First-principles data

Ti segregated at the Σ3 (112)[1-10] symmetric tilt grain boundary in fcc Ir, solute on the Ir site 3.7 Å away from the interface plane, boundary area of 0.72 nm² per solute atom by r2SCAN (remark: this method missed its lab check) => segregation energy relative to a substitutional site in bulk Ir (negative = favorable segregation) 0.11 eV